{"formula": "AuTi4C2As", "sg": "#187", "case": "(11-20) surface, 4.6 Å thick film", "xc": "DFT (r2SCAN)", "work function φ [eV]": 3.94}
{"formula": "Ga2Cu2LaMg", "sg": "#164", "case": "(10-10) surface, 11.0 Å thick film", "xc": "SG4", "work function φ [eV]": 4.10}
{"formula": "Ag2V3", "sg": "#139", "case": "(1 1 0) surface, 6.4 Å thick film", "xc": "BEEF-vdW", "work function φ [eV]": 4.52}
{"formula": "Tc2P3", "sg": "#12", "case": "(1 0 0) surface, 20.4 Å thick film", "xc": "DFT (PBEsol)", "work function φ [eV]": 5.11}